Computed values

1. CNRb in Pmmn: AM05 theoretical bandgap 5.12 eV
2. AlZn3 in Pm-3m, in the AlPd3 lattice: DFT-r2SCAN lowest zone-center optical phonon frequency (negative if imaginary) 119.3 1/cm
3. CdCuGaS3 in Cm: DFT-HSE06 theoretical Eg (direct) 1.423 eV
4. Cs3In2O6Tl in C2/m: TM (remark: doubtful) hole eff. mass (directional harmonic avg.) 1.754 m_e
5. PdGeS4 in C2/m: rVV10 E_form -0.35 eV/atom
6. HgMgSe2 in I-42d, +2% [001] uniaxial strain: TM volume per atom 27.5 Å^3/atom
7. C2NbW2 in R-3m: DFT-PBEsol (remark: without LO-TO splitting) maximum zone-center phonon frequency (no LO-TO splitting) 675 1/cm
8. AlMnNiW in F-43m: SCAN electronic density of states near the Fermi level (within about 0.2 eV) 0.995 states/eV per atom, Fermi-surface average of vF 2.788 10⁵ m/s